InTaS2Se2 [Pm, #6], two-dimensional crystal, 1-layer-thick film / LDA (remark: doubtful) / conduction band minimum below the vacuum level: 5.58 eV
(010)-oriented CuGaSeTe surface [Cc, #9], t_film = 8.2 Å / PBE / conduction band minimum below the vacuum level: 3.92 eV
(010)-oriented β-LiAsSe2 surface, t_film = 10.8 Å / PBE0@PBE / conduction band minimum below the vacuum level: 3.82 eV
InAlGaAs3 [C2221], (110) surface, 5.5 Å film / PBEsol / conduction band minimum below the vacuum level: 4.18 eV
Hf2Sn2Se3S5 [Cm, #8], two-dimensional crystal, 2L / HSEsol (remark: doubtful) / conduction band minimum below the vacuum level: 6.36 eV
β-gallium monosulfide, two-dimensional crystal, 3L / LDA / conduction band minimum below the vacuum level: 4.16 eV
(10-10)-oriented wurtzite zinc monoxide surface, t_film = 8.4 Å / PBEsol / conduction band minimum below the vacuum level: 4.85 eV [measured: electron affinity 4.6 eV (single crystal, (10-10) face, sputtered and annealed, extrapolated to time zero after annealing, ARUPS)]
h-gallium monotelluride, two-dimensional crystal, 4L / optB86b-vdW / conduction band minimum below the vacuum level: 4.43 eV
Cd2Zn3S4Te [R3m], (11-20) surface, 4.1 Å film / revPBE+D3 / conduction band minimum below the vacuum level: 2.86 eV
4H diamond (carbon), (0001) surface, 8.3 Å thick hydrogen-passivated film / HSEsol / conduction band minimum below the vacuum level: 0.75 eV
LiSi2N3 [Cmc21], (110) surface, 9.2 Å film / revTPSS / conduction band minimum below the vacuum level: 1.66 eV
(110)-oriented chalcopyrite copper aluminium disulphide surface, t_film = 9.4 Å / r2SCAN / conduction band minimum below the vacuum level: 3.97 eV
SnPt3S8 (tin platinum sulfide) [P-3m1, #164], two-dimensional crystal, 2L / LDA / conduction band minimum below the vacuum level: 4.94 eV
PbZnSe2 (lead zinc selenide) [R3m, #160], two-dimensional crystal, 4L / HSE03 (remark: doubtful) / conduction band minimum below the vacuum level: 4.93 eV
WMo2S6 (tungsten molybdenum sulfide) [Cm, #8], two-dimensional crystal, 2L / PBEsol (remark: doubtful) / conduction band minimum below the vacuum level: 4.34 eV
caesium triiodide (CsI3) [Pnma, #62], (001) surface, t_film = 10.5 Å / HSE06 / conduction band minimum below the vacuum level: 3.92 eV